DFT results

Q: What does HSE06 give for an O atom (bonded to 3 Hf at 2.05 to 2.14 Å; 0.4 Å from the defect's centre; 3.2 Å into the monoclinic HfO2 from the interface) at an O vacancy (charge +2; 3.5 Å into the monoclinic HfO2 from the interface) in a stack of monoclinic-phase (001) HfO$_2$ on top of a-SiO$_2$ (remark: one small model of the interface; atoms move off their sites; the defect has rebonded away from its first site)?
A: The ground-state intrinsic atomic orbital (IAO) charge on the oxygen atom is -0.78 e.

Q: What does HSE06 give for an O atom (bonded to 1 Si at 1.60 Å and 1 Al at 1.76 Å with an angle of 131°; 5.1 Å from the defect's centre; 0.5 Å into the amorphous Al2O3 from the interface) at an O vacancy (charge 0; 2.6 Å into the amorphous Al2O3 from the interface) in a stack of amorphous Al2O3 on amorphous SiO2 (remark: one small model of the interface)?
A: The ground-state intrinsic atomic orbital (IAO) charge on the oxygen atom is -0.93 e.

Task: estimate the HSE06 result for an O atom (bonded to 1 Si at 1.53 Å; 0.0 Å from the defect's centre; 5.5 Å into the amorphous SiO2 from the interface) at an O dangling bond (backed by one Si) (charge -1; 5.5 Å into the amorphous SiO2 from the interface) in a stack of SiO2 on Si0.5Ge0.5(001) strained to Si (remark: one small model of the interface; the alloy is an ordered stand-in).
Answer: ground-state intrinsic atomic orbital (IAO) charge on the oxygen atom -1.06 e

Task: estimate the HSE06 result for an O atom (bonded to 3 Al at 1.82 to 1.97 Å; 3.2 Å from the defect's centre; 2.3 Å into the amorphous Al2O3 from the interface) at an O vacancy with added Cl (charge +1; 2.1 Å into the amorphous Al2O3 from the interface) in a stack of amorphous Al2O3 on bixbyite In2O3(001) (remark: one small model of the interface; includes a wider rearrangement of the stack).
Answer: ground-state intrinsic atomic orbital (IAO) charge on the oxygen atom -0.89 e